- Ti4C3N (R-3m): DFT (r2SCAN) calculated energy band gap 0.0 eV
- wolframite-type scandium tantalate (P2/c, #13), (0 0 1) facet, d_slab = 10.3 Å: DFT (PBE) calculated energy band gap 3.3 eV
- Hg3SI (Pm-3m, #221): DFT (r2SCAN) calculated energy band gap 0.0 eV
- Pb5S4Se (R-3m), (11-20) surface, 8.4 Å film: DFT (r2SCAN) calculated energy band gap 1.5 eV
- WNbGe2Si2 (C2/m, #12), (1 0 0) facet, d_slab = 12.2 Å: DFT (r2SCAN) calculated energy band gap 0.0 eV
- ilmenite magnesium titanate: SCAN calculated energy band gap 4.1 eV; vs experimental value: band gap = 3.7 eV (geikielite)
- MoSTe (R3m): hybrid DFT (HSE06) calculated energy band gap 0.9 eV
- CdHgZn2Se4 (Pm): DFT (LDA) calculated energy band gap 0.2 eV